Simulation summary

Task: estimate the LAK on r²SCAN geometries result for an O atom (bonded to 3 Ga; 2.64 Å from the defect) at interstitial H (charge +1; as a hydroxyl; nearest metals Ga at 2.5 Å, Ga at 2.6 Å, In at 2.7 Å, Ga at 3.2 Å and Ga at 3.4 Å) in indium gallium oxide (amorphous, 1 In per 5 Ga) (remark: such values missed their lab check; a learned potential made the glass; includes a lasting rearrangement of the glass).
Answer: ¹⁷O quadrupole coupling constant (C_Q) 6.65 MHz

Task: estimate the HISS result for interstitial H near Si3N4-covered polar faces of Al0.25Ga0.75N (5.7 Å into the amorphous Si3N4 from interface 2, the N face, (000-1), of Al0.25Ga0.75N against Si3N4, bonded to 1 N at charge +1, bonded to 1 Si at charge -1) (remark: one site in one model; a metastable level in HSE06; its rebonding leaves an atom further out short of a bond; the defect moves or rebonds away from this site; the H stays a proton, with its electrons on the stack's own atoms; its depth differs with its charge; the same calculation in HSE06 missed its lab check).
Answer: 0/-1 CTL relative to the Al0.25Ga0.75N VBM 0.93 eV

Task: estimate the rev-vdW-DF2//r²SCAN+rVV10 result for the removal of one surface atom as GeH4(g) on Ge(111) bearing one H per top Ge atom, following adsorption of 9.6 H per nm² (1.25 nm² cell) (remark: not checked against measurements; a rebuilt layer, which a real surface needn't reach; an upper bound).
Answer: lowest removal energy found among the sites, with any ligands supplied by the surface 1.02 eV

Q: What does HSE06 ΔSCF on r²SCAN+rVV10 geometries give for a surface Zr atom (bonded to 6 O, and to I of the adsorbate; 1.7 Å below the adsorbate-free surface's top heavy atom) beside reacted HI (split into I (on Zr) and H (on O)) on surface-hydroxylated m-ZrO2(-111) (4.5 OH_br/nm²) (coverage 0.75 per nm²) (remark: its lab check passed, but had no case like this; other products may be lower; less sure for a transition metal in a compound)?
A: The Zr 3d5/2 BE shift from the substrate signal is 0.04 eV.

Task: estimate the PBEsol result for Sn-substituted Pca2₁ Hf0.5Zr0.5O2, 6.25% of cation sites ((001) film at 0% biaxial strain, one quasi-random Hf15Zr15Sn2O64 cell, uniform polarization reversal through the tetragonal structure) (remark: not checked against measurements).
Answer: polarization reversal barrier 56.9 meV per formula unit, E_reversed − E_initial (dopants fixed in place) 1.0 meV per formula unit and ferroelectric polarization P_s along c, half of the total reversal 2P_s 52.8 μC/cm²

Q: What does HSE06 give for N on O's site next to Nb on Hf's site in monoclinic HfO2 (P21/c) (charge +1, spin 1/2, on the O site with 3 Hf at a mean 2.08 Å, about C1 symmetry, nucleus: O with 1 Nb at 1.92 Å and 2 Hf at 2.15 to 2.23 Å, 2.65 Å from the atom with the most spin) (remark: this charge is never the stable one)?
A: The PAW-sphere p spin population of the atom is 0.059 electrons.

Q: What does r²SCAN+rVV10 give for the reaction GeH2(g) + Cl* → GeH2Cl* (insertion in a surface bond) at a surface Si atom on Cl:Si(111) surface (1.15 nm² cell) (remark: its k-points omit Γ, so the gap may be too wide)?
A: The top of the slab's occupied states referenced to vacuum before the step is -6.01 eV and the lowest unoccupied energy level of the starting slab with respect to vacuum is -4.82 eV.

Q: What does harmonic transition-state theory on optB88-vdW//rev-vdW-DF2 give for the reaction SiH3N(CH3)2* → N(CH3)2* + SiH3* on Si-terminated NbSi2(10-12) precovered with 7.8 CH3 per nm² (1.53 nm² cell) (remark: the same calculation in rev-vdW-DF2 missed its lab check on clean surfaces' barriers; the saddle has no imaginary mode on a rigid slab; the surface itself rearranges; the layer rearranges into a higher form than its reference, and a lower one may exist; may include a further rebuilding of the surface; may be too fast, as any rise to the separated fragments isn't counted)?
A: The log10 γ (reaction probability per gas-phase collision with the surface, no blocking by the layer, 300 °C) is -17.2.

Q: What does r²SCAN + T-matrix and Boltzmann transport give for the H_O defect in α-Al2O3 (R-3c) (charge -2, 1 unpaired electron, H relaxed off the site, like an interstitial beside a vacancy, no free-carrier scattering, 1e20 defects/cm³, averaged over directions) (remark: this method missed its lab check on dopants that give free carriers; leaves out scattering by the defect's spin or reorientation)?
A: The LTC at 300 K with the defect modelled solely by its mass difference ΔM is 39.1 W/(m K).

Task: estimate the HSE06 on r²SCAN geometries result for a Ga atom (bonded to 5 O; 3.35 Å from the defect) at an O vacancy (charge +2; the missing O was bonded to 4 In; nearest metals In at 2.1 Å, In at 2.2 Å, In at 2.4 Å, In at 2.7 Å and In at 3.2 Å) in indium gallium oxide (amorphous, 2 In per 1 Ga) (remark: such values missed their lab check; a learned potential made the glass).
Answer: C_Q(⁷¹Ga) -26.5 MHz

Task: estimate the HISS result for Sn on Ga's site near the interface of amorphous Al2O3 on β-Ga2O3(-201) (2.3 Å into the β-Ga2O3 from interface 1) (remark: one site in one model; shallow levels aren't counted).
Answer: stable charge across the gap of β-Ga2O3 1 e

Task: estimate the r²SCAN+rVV10 result for the etch step (*O)3SiF + HF(g) + H2O(g) → (*O)2SiF2 + *OH + H2O(g) (HF breaking the Si-O back bond, with H2O as the proton's relay; biaxially strained by +2%) on α-cristobalite SiO2(101) with 4.9 single silanols per nm² (1.70 nm² cell).
Answer: highest occupied eigenvalue of the reacted slab, referenced to the vacuum level, with no gas-phase products present -8.04 eV, vacuum-referenced energy of the slab's lowest unoccupied state after reaction and desorption of any volatile product -1.48 eV and Δμ_⊥ per cell (outward positive, post-step minus pre-step surface, any gas product gone) 0.07 e Å

Task: estimate the r²SCAN result for O_i–O_i in HfZrO4 (Pc) (polar orthorhombic phase, Hf and Zr in alternate (001) planes, charge +2, at a 3-fold site of O, C1 symmetry, local vibrational mode: the 2nd highest of 3, mainly a stretch of O-O) (remark: the structure may be metastable in r2SCAN).
Answer: share of the mode's kinetic energy (on the O with the 2nd shortest nearest-neighbour distance of the defect's 3) 0.50 and fraction of the mode's kinetic energy on one O atom 1.46 Å from the defect O atom 0.48

Q: What does rev-vdW-DF2 give for the reaction Ni(EtCp)2* + H* → Ni(EtCp)* + EtCpH* on Ni/Si-terminated NiSi(111) precovered with 2.6 H per nm² (1.54 nm² cell, EtCpH: 1-ethylcyclopentadiene) (remark: the barrier may be too low, as DFT didn't follow the whole path; DFT didn't follow the whole path; the saddle is mainly another motion than the bond's breaking)?
A: The breaking Ni-C bond distance at the TS is 2.09 angstrom, the r(C···H) of the newly forming bond in the transition structure is 1.11 angstrom, the ν_imag of the transition state (magnitude, slab frozen) is 101 cm⁻¹, the q_Bader(ads) at the TS is -0.76 e and the ZPE(TS) − ZPE(reactant state) is 0.03 eV.

Task: estimate the ωB97M-V//ωB97X-D3(BJ) result for the gas-phase oxidative addition Rh(EtCp)(CO) + CH4 → RhH(EtCp)(CH3)(CO) (remark: this method missed its lab check on transition metals' reaction enthalpies).
Answer: enthalpy change of the reaction at 298 K -68.3 kJ mol⁻¹, ΔG of reaction at 100 °C and 1 bar -10.2 kJ mol⁻¹, ΔG of reaction at 200 °C and 1 bar 5.2 kJ mol⁻¹, ΔG of reaction at 300 °C and 1 bar 20.4 kJ mol⁻¹ and ΔG of reaction at 400 °C and 1 bar 35.4 kJ mol⁻¹

Q: What does LAK on r²SCAN geometries give for an O atom (bonded to 3 Ga; 3.26 Å from the defect) at an O vacancy (charge 0; the missing O was bonded to 2 Ga and 1 Zn; nearest metals Ga at 1.2 Å, Ga at 1.6 Å, Zn at 2.5 Å, Ga at 3.1 Å and Ga at 3.3 Å) in gallium zinc oxide (amorphous, 5 Ga per 1 Zn) (remark: such values missed their lab check; a learned potential made the glass)?
A: The ¹⁷O quadrupole coupling constant (C_Q) is 5.31 MHz.

Task: estimate the one-shot HSE06 on r²SCAN+rVV10 orbitals and geometries result for a freestanding (111)-oriented cubic fluorite CeO2 (Fm-3m) film 5 cation layers thick (with 3 × (O replaced by NH) on each face per 51 Å² cell) (remark: this method missed its lab check; sensitive to the arrangement of H; the k-mesh can miss a band edge).
Answer: ionization energy from the bulk VBM averaged over both surfaces 6.34 eV

Task: estimate the PBEsol result for the band of the In-Cl stretch of Cl bonded to In (one mode per cell) at the reacting site after the step HfCl4 → HfCl3* + Cl* on bare InAs(110) (1.6 nm² cell) (remark: the product may have lower forms).
Answer: harmonic vibrational wavenumber ν̃ 310 cm⁻¹

Q: What does RPBE//rev-vdW-DF2 give for the reaction HCHO* → HCO* + H* on Rh(111) precovered with 2.5 Me-amd per nm² (1.57 nm² cell, Me-amd: N,N'-dimethylacetamidinate) (remark: any barrier to entering the layer is left out)?
A: The E_TS relative to the gas-phase reactant is -0.09 eV.

Task: estimate the r²SCAN result for the Re_Mg defect in MgO (in its lowest form at each charge) (remark: the supercell may bias an open shell's anisotropy; not checked against measurements).
Answer: lowest principal value of the force dipole tensor at defect charge q = +1, Fermi level at the top of the valence band (positive when it dilates the crystal) 2.8 eV, median eigenvalue of P_ij for q = +1 and E_F = E_v (positive = lattice expansion) 4.7 eV and maximum eigenvalue of the elastic dipole tensor P_ij for q = +1 and E_F = E_VBM (positive = expansive) 4.7 eV

Task: estimate the HSE06 result for V_O with NH added, near the amorphous La2O3/amorphous SiO2 interface (0.5 Å into the amorphous La2O3 from interface 1) (remark: one site in one model; a metastable level; the passivant doesn't stay bonded at the defect; includes a wider rearrangement of the stack; involves a charge at which the stack's own anions bond to each other; an unsure charge correction; its depth differs with its charge; this method missed its lab check).
Answer: +5/+4 trap level above the valence band edge of amorphous La2O3 1.81 eV

Q: What does RPBE give for a Ga dangling bond (two As and one O neighbours) near the interface of Al2O3 on Ga-terminated GaAs(001) (0.8 Å into the GaAs from interface 1, the upper cation-terminated (001) face of GaAs against Al2O3, total charge 0, reaction: among the atoms of Ga-H + H′2, a step that breaks Al-H and H-H and forms Ga-H and H-H) (remark: one path at one site in one model; not checked against measurements)?
A: The E_FS relative to isolated neutral passivated site + H2(g) is 1.04 eV.

Q: What does HISS give for Ga on Si's site next to a vacancy of Si in 4H-SiC (P63mc) (on the hexagonal site of Si and the hexagonal site of Si, net spin 2 μB at charge -1 and 3 μB at charge -2) (remark: the same atoms are lower as another defect; the spin is unsure; may be a broken-symmetry spin state; the pair isn't bound at some charges; such values missed their lab check)?
A: The FWHM at 0 K of the luminescence from electron capture by a centre of charge -1 is 0.33 eV and the spectral width of the emission at T = 0 K (h⁺ capture, initial q = -2) is 0.34 eV.

Task: estimate the r²SCAN+rVV10//rev-vdW-DF2 result for the reaction Ti(N(CH3)2)3(Cp)* → Ti(N(CH3)2)2(Cp)* + N(CH3)2* on Si-terminated C54-TiSi2(111) precovered with 13.2 H per nm² (1.82 nm² cell) (remark: the same calculation in rev-vdW-DF2 missed its lab check on clean surfaces' barriers; the surface itself rearranges; counts from the reactant's rearranged layer; the top may be too high, as its layer is in a higher form than the reactant's; the search may have missed a lower arrangement of the layer; may include a further rebuilding of the surface).
Answer: E_TS relative to the gas-phase reactant 0.19 eV